First-principles data

optB88-vdW gives a neutral H interstitial in YPd3Se4 (Pm-3n) (32-atom cell, from the pure elements) a formation energy E_f of 1.60 eV.